Calculated properties

Crystal, Symmetry, System, Theory, Remark, Smallest-magnitude principal value of the ⁶⁹Ga hyperfine tensor [MHz], Intermediate-magnitude principal value of the ⁶⁹Ga hyperfine tensor [MHz], Principal value of A(⁶⁹Ga) with the greatest magnitude [MHz]
wurtzite GaN, P63mc, "Ge on N's site, charge +2, spin 3/2, about C3v symmetry, nucleus: Ga with 4 N at 1.95 to 1.96 Å, 3.31 Å from the atom with the most spin", HSE06, the isotropic part lacks core polarization, -7.44, -7.49, -7.49